Calculated properties

Crystal; System; Functional; Remark; Result
the aqueous cleavage of the Ti-O bond of Ti(OSiH3)2(OH)-OSiH3 (a cluster model of a silicate of Ti) by HF with H3O⁺; 3 further explicit waters, etchant at 1 mol/L, its parts already together, a path on which the metal first binds the new group; r²SCAN-D4/SMD//B3LYP-D4; "this method missed its lab check; the change with temperature is unreliable; the metal has fewer neighbors than in many solids, so may react far more easily than its film; the metal may hold too few waters; ωB97M-V's barriers on metals are below measured ones; forms with a further bridge, which can be much lower, were left out"; log₁₀(k_TST/s⁻¹) per bond (80 °C, [preassociated etchant] = 1 M) 8.2
aqueous cleavage of the Si-O bond of Si(OH)3-OPO(OH)2 (a cluster model of phosphosilicate glass) by F⁻ with NH4⁺; associative route in 1 M pre-associated etchant with 3 extra explicit solvent waters; r²SCAN-D4/SMD//B3LYP-D4; "this method missed its lab check; the change with temperature is unreliable"; log₁₀(k_TST/s⁻¹) per bond (80 °C, [preassociated etchant] = 1 M) 7.7
the aqueous cleavage of the Si-O bond of SiF3-OZr(OH)3 (a cluster model of a silicate of Zr) by HF; 3 further explicit waters, etchant at 1 mol/L, associative path; ωB97M-V/C-PCM//B3LYP-D4; "this method missed its lab check; the change with temperature is unreliable; the metal has fewer neighbors than in many solids, so may react far more easily than its film; the metal may hold too few waters; forms with a further bridge, which can be much lower, were left out"; log10(k_Eyring/s⁻¹) per bond at 80 °C with 1 mol/L etchant 6.4
aqueous oxidation of the Ge-Si bond of Ge(OH)-Si at a corner of a ten-atom cage cut from silicon and capped with H, as on a (111) face, with Si elsewhere (a cluster model of SiGe) by HO2⁻; stepwise oxidation mechanism, 3 additional explicit waters, etchant concentration 1 mol/L; PBE0-D3(BJ)/SMD//B3LYP-D4; "this method missed its lab check; the change with temperature is unreliable; ωB97M-V's barriers for Ge and SiGe are far above those from measured etch rates"; log10(k_Eyring/s⁻¹) per bond at 80 °C with 1 mol/L etchant 7.1
Si–N bond-breaking reaction of the SiCN model cluster Si(CH₃)(NH₂)₂-NHSiH₃ with HF and HCl in water; associative route in 1 M pre-associated etchant with 3 extra explicit solvent waters; LC-ωPBE-D3(BJ)/SMD//B3LYP-D4; "this method missed its lab check; the change with temperature is unreliable; probably overstates the barrier, as another protonated group would leave first; ωB97M-V's Si-N barriers are far below those from measured etch rates"; log₁₀(k_TST/s⁻¹) per bond (80 °C, [preassociated etchant] = 1 M) 4.5
the aqueous cleavage of the Si-F bond of Si(SiH3)3-F (a cluster model of silicon after a halogen's etch) by water; 1 further explicit water, in pure water, direct path with no adduct; DLPNO-CCSD(T)/CBS//B3LYP-D4 plus ωB97M-V/SMD solvation; "this method missed its lab check; the change with temperature is unreliable"; "decadic logarithm of the Eyring–Polanyi rate per bond in s⁻¹ at 80 °C in neat water -5.2; decadic logarithm of the Eyring–Polanyi rate per bond in s⁻¹ at 160 °C in neat water -3.3"
O–O-preserving pathway for Ta–N cleavage by H₂O₂(aq) in a TaO(OH)₂-NHTaO(OH)₂ cluster representing the oxidized surface of tantalum nitride; 3 additional explicit waters, etchant concentration 1 mol/L, via initial coordination of the entering group to the metal; r²SCAN-D4/SMD//B3LYP-D4; "this method missed its lab check; the change with temperature is unreliable; the metal has fewer neighbors than in many solids, so may react far more easily than its film; the metal may hold too few waters; ωB97M-V's barriers on metals are below measured ones; forms with a further bridge, which can be much lower, were left out"; log10(k_Eyring/s⁻¹) per bond at 80 °C with 1 mol/L etchant 7.0
oxidation of Si(SiH₃)₂(OH)-H at its Si-H bond by H₂O₂ with added NH₃ in aqueous solution (cluster model of Si); 3 extra explicit H2O, preassociated etchant at 1 mol/L, multistep oxidation; r²SCAN-D4/SMD//B3LYP-D4; "this method missed its lab check; the change with temperature is unreliable"; log₁₀(k_TST/s⁻¹) per bond (80 °C, [preassociated etchant] = 1 M) 4.2
the aqueous oxidation of the Ge-Ge bond of GeH(GeH3)(OH)-GeH3 (a cluster model of germanium) by H2O2 with F⁻; 3 further explicit waters, etchant at 1 mol/L, its parts already together, one-step oxidation; LC-ωPBE-D3(BJ)/SMD//B3LYP-D4; "this method missed its lab check; the change with temperature is unreliable; ωB97M-V's barriers for Ge and SiGe are far above those from measured etch rates"; log₁₀(k_TST/s⁻¹) per bond (80 °C, [preassociated etchant] = 1 M) -14.7
Ge–O bond cleavage in Ge(OGeH₃)₂(OH)-OGeH₃ (a cluster model of GeO₂) by OH⁻ in aqueous solution; 3 additional explicit water molecules, 1 M etchant, associative mechanism; PBE0-D3(BJ)/SMD//B3LYP-D4; "this method missed its lab check; the change with temperature is unreliable"; log10(k_Eyring/s⁻¹) per bond at 80 °C with 1 mol/L etchant 5.0
aqueous cleavage of the Ti-N bond of Ti(OH)3-NHTi(OH)3 (a cluster model of the oxidised surface of a nitride of Ti) by oxalic acid; 3 additional explicit waters, etchant concentration 1 mol/L, via initial coordination of the entering group to the metal; ωB97M-V/C-PCM//B3LYP-D4; "this method missed its lab check; the change with temperature is unreliable; the metal has fewer neighbors than in many solids, so may react far more easily than its film; the metal may hold too few waters; ωB97M-V's barriers on metals are below measured ones; forms with a further bridge, which can be much lower, were left out"; log10(k_Eyring/s⁻¹) per bond at 80 °C with 1 mol/L etchant 6.1
cleavage of the Si–O bond by H₃PO₄ in water for the Si(OH)₃-OSiH₃ cluster model of SiO₂; 4 additional explicit water molecules, 1 M etchant, associative mechanism; PBE0-D3(BJ)/SMD//B3LYP-D4; "this method missed its lab check; the change with temperature is unreliable"; "log10(k_Eyring/s⁻¹) per bond at 80 °C with 1 mol/L etchant 1.8; log10(k_Eyring/s⁻¹) per bond at 160 °C with 1 mol/L etchant 1.7"
cleavage of the Sc–N bond by aqueous F⁻ in the ScF₂(H₂O)-NHSc(OH)₂(H₂O) cluster model of ScN; 3 additional explicit waters, etchant concentration 1 mol/L, via initial coordination of the entering group to the metal; ωB97M-V/C-PCM//B3LYP-D4; "this method missed its lab check; the change with temperature is unreliable; the metal has fewer neighbors than in many solids, so may react far more easily than its film; the metal may hold too few waters; ωB97M-V's barriers on metals are below measured ones; forms with a further bridge, which can be much lower, were left out"; log10(k_Eyring/s⁻¹) per bond at 80 °C with 1 mol/L etchant 5.3
cleavage of the Ga–P bond by H₃PO₄ in water for the Ga(OH)₂(H₂O)-PH₂ cluster model of GaP; explicit solvation +1 H₂O, etchant 1 mol·L⁻¹, initial binding of the incoming group at the metal; r²SCAN-D4/SMD//B3LYP-D4; "this method missed its lab check; the change with temperature is unreliable; the metal has fewer neighbors than in many solids, so may react far more easily than its film; the metal may hold too few waters; ωB97M-V's barriers on metals are below measured ones"; "log10(k_Eyring/s⁻¹) per bond at 80 °C with 1 mol/L etchant 6.2; log10(k_Eyring/s⁻¹) per bond at 160 °C with 1 mol/L etchant 7.5"
Si-O bond breaking by H₃PO₄(aq) plus H₃O⁺(aq) in SiO₂ modeled as a SiF₃-OSi(OH)₃ cluster; associative route in 1 M pre-associated etchant with 3 extra explicit solvent waters; ωB97M-V/C-PCM//B3LYP-D4; "this method missed its lab check; the change with temperature is unreliable"; "log₁₀(k_TST/s⁻¹) per bond (80 °C, [preassociated etchant] = 1 M) 0.8; log₁₀(k_TST/s⁻¹) per bond (160 °C, [preassociated etchant] = 1 M) 0.8"
the aqueous cleavage of the Si-Si bond of SiH2(SiH3)-SiH3 (a cluster model of silicon) by HF; 2 further explicit waters, etchant at 1 mol/L, associative path; PBE0-D3(BJ)/SMD//B3LYP-D4; "this method missed its lab check; the change with temperature is unreliable"; log10(k_Eyring/s⁻¹) per bond at 80 °C with 1 mol/L etchant -6.3
aqueous reaction of water with the SiGe model cluster SiH(GeH₃)₂-OH that breaks the Si–O bond; associative mechanism, in pure water, 3 extra water molecules treated explicitly; PBE0-D3(BJ)/SMD//B3LYP-D4; "this method missed its lab check; the change with temperature is unreliable"; "decadic logarithm of the Eyring–Polanyi rate per bond in s⁻¹ at 80 °C in neat water -0.7; decadic logarithm of the Eyring–Polanyi rate per bond in s⁻¹ at 160 °C in neat water 0.2"
aqueous oxidation of the Si-Sb bond of SiH2(OH)-SbH2 (a cluster model of antimony-doped silicon) by H2SO5; 3 additional explicit water molecules, 1 M preassociated etchant, single-step oxidation; PBE0-D3(BJ)/SMD//B3LYP-D4; "this method missed its lab check; the change with temperature is unreliable; a lower path may exist"; "log₁₀(k_TST/s⁻¹) per bond (80 °C, [preassociated etchant] = 1 M) 2.3; log₁₀(k_TST/s⁻¹) per bond (130 °C, [preassociated etchant] = 1 M) 2.5"
water-phase oxidation of Si-Si in the silicon model cluster Si(SiH₃)₂F-SiH₃ by H₂O₂ with the F⁻ anion; 3 extra explicit H2O, preassociated etchant at 1 mol/L, multistep oxidation; ωB97M-V/C-PCM//B3LYP-D4; "this method missed its lab check; the change with temperature is unreliable"; log₁₀(k_TST/s⁻¹) per bond (80 °C, [preassociated etchant] = 1 M) 4.2
aqueous reaction of water with the Nb₂O₅ model cluster NbO(OH)₂-ONbO(OH)₂ that breaks the Nb–O bond; microsolvated by 3 additional waters, hydrolysis in pure water; r²SCAN-D4/SMD//B3LYP-D4; "this method missed its lab check; the change with temperature is unreliable; the metal has fewer neighbors than in many solids, so may react far more easily than its film; the metal may hold too few waters; ωB97M-V's barriers on metals are below measured ones; forms with a further bridge, which can be much lower, were left out"; "decadic logarithm of the Eyring–Polanyi rate per bond in s⁻¹ at 80 °C in neat water 7.1; decadic logarithm of the Eyring–Polanyi rate per bond in s⁻¹ at 160 °C in neat water 8.0"
Si–O bond breaking in Si(OH)₃-OTi(OH)₃ (a cluster representing titanium silicate) via H₃O⁺-assisted hydrolysis in water; 3 additional explicit water molecules, 1 M etchant, associative mechanism; ωB97M-V/C-PCM//B3LYP-D4; "this method missed its lab check; the change with temperature is unreliable; the metal has fewer neighbors than in many solids, so may react far more easily than its film; the metal may hold too few waters; forms with a further bridge, which can be much lower, were left out"; "log10(k_Eyring/s⁻¹) per bond at 80 °C with 1 mol/L etchant 4.7; log10(k_Eyring/s⁻¹) per bond at 160 °C with 1 mol/L etchant 4.3"
the aqueous oxidation of the Ga-As bond of GaCl2(H2O)-AsH2 (a cluster model of GaAs) by Br2; 3 further explicit waters, etchant at 1 mol/L, multistep oxidation; ωB97M-V/C-PCM//B3LYP-D4; "this method missed its lab check; the change with temperature is unreliable; the metal has fewer neighbors than in many solids, so may react far more easily than its film; the metal may hold too few waters; ωB97M-V's barriers on metals are below measured ones"; log10(k_Eyring/s⁻¹) per bond at 80 °C with 1 mol/L etchant 10.9
cleavage of the Si–H bond in the SiH(SiH₃)₂–H cluster model of silicon by F⁻ in aqueous solution; 6 additional explicit water molecules, 1 M etchant, associative mechanism; r²SCAN-D4/SMD//B3LYP-D4; "this method missed its lab check; the change with temperature is unreliable"; log10(k_Eyring/s⁻¹) per bond at 80 °C with 1 mol/L etchant -2.6
the aqueous cleavage of the Si-O bond of Si(OSiH3)F2-OSiH3 (a cluster model of SiO2) by H3PO4; 4 further explicit waters, etchant at 1 mol/L, associative path; LC-ωPBE-D3(BJ)/SMD//B3LYP-D4; "this method missed its lab check; the change with temperature is unreliable"; "log10(k_Eyring/s⁻¹) per bond at 80 °C with 1 mol/L etchant 2.9; log10(k_Eyring/s⁻¹) per bond at 160 °C with 1 mol/L etchant 2.8"
H₃PO₄-mediated Ge–Si bond hydrolysis in Ge(OH)₃–SiH₃ (SiGe cluster model) in water; with 3 extra water molecules treated explicitly, 1 mol L⁻¹ etchant, direct pathway involving no adduct; LC-ωPBE-D3(BJ)/SMD//B3LYP-D4; "this method missed its lab check; the change with temperature is unreliable; ωB97M-V's barriers for Ge and SiGe are far above those from measured etch rates"; "log10(k_Eyring/s⁻¹) per bond at 80 °C with 1 mol/L etchant -16.8; log10(k_Eyring/s⁻¹) per bond at 160 °C with 1 mol/L etchant -13.2"
Si–O bond cleavage in Si(OSiH₃)F₂-OSiH₃ (a cluster model of SiO₂) by HF₂⁻ in aqueous solution; no extra explicit waters, [etchant] = 1 mol/L, by an associative mechanism; DLPNO-CCSD(T)/CBS//B3LYP-D4 plus ωB97M-V/SMD solvation; "this method missed its lab check; the change with temperature is unreliable; with so few waters the barrier may be far off"; log10(k_Eyring/s⁻¹) per bond at 80 °C with 1 mol/L etchant 1.3
the aqueous cleavage of the Zr-O bond of Zr(OH)F2-OZr(OH)3 (a cluster model of ZrO2) by HF; 3 further explicit waters, etchant at 1 mol/L, a path on which the metal first binds the new group; LC-ωPBE-D3(BJ)/SMD//B3LYP-D4; "this method missed its lab check; the change with temperature is unreliable; the metal has fewer neighbors than in many solids, so may react far more easily than its film; the metal may hold too few waters; ωB97M-V's barriers on metals are below measured ones; forms with a further bridge, which can be much lower, were left out"; log10(k_Eyring/s⁻¹) per bond at 80 °C with 1 mol/L etchant 4.7
the aqueous cleavage of the In-As bond of In(OH)2(H2O)-AsH2 (a cluster model of InAs) by water; 3 further explicit waters, in pure water, hydrolysis; r²SCAN-D4/SMD//B3LYP-D4; "this method missed its lab check; the change with temperature is unreliable; the metal has fewer neighbors than in many solids, so may react far more easily than its film; the metal may hold too few waters; ωB97M-V's barriers on metals are below measured ones"; decadic logarithm of the Eyring–Polanyi rate per bond in s⁻¹ at 80 °C in neat water -1.1